| crystal | symmetry | case | method | strain averaged over the two transverse directions [%] |
|---|---|---|---|---|
| ScInAlN3 | P3m1 | +2% uniaxial strain along [0001] | DFT-PBEsol | -0.340 |
| KLiTe | P4/nmm | +2% uniaxial strain along [001] | DFT-PBEsol | -0.554 |
| NiAs-type scandium monotelluride | P63/mmc | -1.2% uniaxial strain along [0001] | DFT-PBEsol | 0.570 |
| GaAlP2 | P3m1 | +1% uniaxial strain along [0001] | DFT-PBEsol | -0.187 |
| LiBC | P63/mmc | -0.5% uniaxial strain along [1-100] | DFT-PBEsol | 0.034 |
| 2H-LiNbS2 | P63/mmc | -1% uniaxial strain along [0001] | DFT-PBEsol | 0.172 |
| B2NP | P3m1 | +2.4% uniaxial strain along [1-100] | DFT-PBEsol | -0.346 |
| MgGeN2 | R-3m | +1.6% uniaxial strain along [0001] | DFT-PBEsol | -0.135 |
| calcite calcium carbonate | - | +3% uniaxial strain along [0001] | DFT-PBEsol | -0.793 |
| AlBN2 | P3m1 | -0.75% uniaxial strain along [1-100] | DFT-PBEsol | 0.175 |
| BeZnS2 | P3m1 | -2% uniaxial strain along [0001] | DFT-PBEsol | 0.484 |
| B2PSb | R3m | -3% uniaxial strain along [0001] | DFT-PBEsol | 0.425 |
| D022 titanium trialuminide | - | +2% uniaxial strain along [110] | DFT-PBEsol | -0.210 |
| D022 vanadium trialuminide | - | +1.5% uniaxial strain along [110] | DFT (r2SCAN) | -0.165 |
| hexagonal molybdenum phosphide | - | -1.5% uniaxial strain along [1-100] | DFT-PBEsol | 0.380 |
| GaAlN2 | R3m | -1% uniaxial strain along [1-100] | DFT-PBEsol | 0.254 |